When intermetallic PrMn4Co8 (I4/mmm) is calculated with PBE, the formation energy is 0.1 eV atom⁻¹.
We ran PBE on MgZn2O3 (P3m1) and found that its formation energy is -1.8 eV atom⁻¹.
When intermetallic MnGa6 (Cmcm) is calculated with PET-OMat-S (machine-learned potential), the formation energy is 0.0 eV atom⁻¹.
When CdGeS3 (R3m) is calculated with rev-vdW-DF2 (remark: doubtful: it relaxed to a cell whose proportions differ from the given one's by over 8%), the formation energy is -0.3 eV atom⁻¹.
We ran RPBE on cesium hafnium titanium bromide (Cs2HfTiBr6) (P-3m1) and found that its formation energy is -1.6 eV atom⁻¹.
We ran PBE+D3(BJ) on TaNbW2S4Se4 (P-6m2) and found that its formation energy is -0.9 eV atom⁻¹.
When neodymium sulfide (Nd2S3) (P-3m1) is calculated with SevenNet-0 (machine-learned potential), the formation energy is -2.0 eV atom⁻¹. In the lab, Nd2S3 (phase not stated) shows a formation enthalpy of -1125.5 kJ/mol (298 K).
We ran PBE on scandium tantalum oxide (ScTaO4) (P-4m2) and found that its formation energy is -3.0 eV atom⁻¹.
We ran PBE on GeVCSn (Pmm2) and found that its formation energy is 0.5 eV atom⁻¹.
We ran SevenNet-0 (machine-learned potential) on Ga6P5As (R3) and found that its formation energy is -0.4 eV atom⁻¹.
When ordered Cd0.5Mg0.5Se (P3m1) is calculated with LDA, the formation energy is -0.9 eV atom⁻¹.
When barium zirconium hafnium oxide (Ba2ZrHfO6) (P4/mmm) is calculated with PBEsol, the formation energy is -3.4 eV atom⁻¹.
When lead zinc telluride (PbZnTe2) (R-3m) is calculated with MACE-MPA-0 (machine-learned potential), the formation energy is -0.3 eV atom⁻¹.
When ZrSiO4 (F222) is calculated with WC (remark: doubtful: it includes the strain energy of another functional's geometry), the formation energy is -3.0 eV atom⁻¹. Experimentally, ZrSiO4 (α, I41/amd) has a formation enthalpy of -2031.2 kJ/mol (298 K).
When yttrium gallium aluminum arsenide (YGa2AlAs4) (Pm) is calculated with PBEsol, the formation energy is -0.4 eV atom⁻¹.
We ran PBE on SnSiGe2 (P3m1) (remark: doubtful: it includes the strain energy of another functional's geometry) and found that its formation energy is 0.1 eV atom⁻¹.